With r2SCAN ΔSCF on r2SCAN+rVV10 geometries, we obtain for a surface Hf atom (bonded to 4 O and 2 F, and to F of the adsorbate; 1.1 Å below the adsorbate-free surface's top heavy atom) beside intact adsorbed hexafluoroacetylacetone (enol) on (001) facet of monoclinic-phase HfO2, fluorinated to 7.6 bridging F per nm² (adsorbed at an areal density of 0.95/nm²) (remark: its lab check passed, but had no case like this; one of several forms of this termination; the surface is metastable, as it has a lower form; at best metastable, as a reacted form is lower; less sure for a transition metal in a compound) a Hf 4f7/2 binding energy shift relative to the substrate peak of 0.75 eV, an initial-state term of ΔE_B(Hf 4f7/2) relative to the substrate line of 0.49 eV and a core-hole screening contribution to the Hf 4f7/2 BE shift relative to the substrate signal of 0.26 eV.